{"compound": "SiH2Se", "space_group": "No. 52", "method": "r²SCAN+rVV10", "formation energy [eV per atom]": -0.2}
{"compound": "ZrLi4F8", "space_group": "No. 62", "method": "r²SCAN", "formation energy [eV per atom]": -3.5}
{"compound": "ZrLi2GeO", "space_group": "No. 123", "method": "r²SCAN", "formation energy [eV per atom]": -1.6}
{"compound": "ScSi2", "space_group": "No. 12", "method": "r²SCAN", "formation energy [eV per atom]": -0.5}
{"compound": "MnCuYTe3", "space_group": "No. 63", "method": "r²SCAN+rVV10", "formation energy [eV per atom]": -0.8}
{"compound": "C13H16N2O9", "space_group": "No. 4", "method": "r²SCAN+rVV10", "formation energy [eV per atom]": -0.5}
{"compound": "InTiZrN", "space_group": "No. 164", "method": "r²SCAN", "formation energy [eV per atom]": -1.2}
{"compound": "NiCoMn6", "space_group": "No. 123", "method": "r²SCAN", "formation energy [eV per atom]": -0.1}
{"compound": "V3PdAu", "space_group": "I4mm", "method": "r²SCAN", "formation energy [eV per atom]": -0.2}
{"compound": "Ga6MoTi", "space_group": "No. 123", "method": "r²SCAN", "formation energy [eV per atom]": -0.3}
{"compound": "Sc9C2Bi3", "space_group": "No. 164", "method": "r²SCAN", "formation energy [eV per atom]": -0.6}
{"compound": "Au6AgCu5", "space_group": "No. 71", "method": "r²SCAN", "formation energy [eV per atom]": 0.0}